TPSS predicts that MgAs2P2 (P21/c) has an energy of mixing from MgP4 and MgAs4 in the P21/c structure of 43.13 meV/atom.